## Ga3N2O2F11 [P21/c, monoclinic], element: N
BSE on r2SCAN results
energy of the first N K-edge peak below the conduction band minimum (BSE): 8.2 eV
N K-edge linear dichroism: 24.59 Mb

## Ga2O2NCl5 [P-1, triclinic], element: N
BSE on r2SCAN results
energy of the first N K-edge peak below the conduction band minimum (BSE): 5.1 eV
N K-edge linear dichroism: 23.86 Mb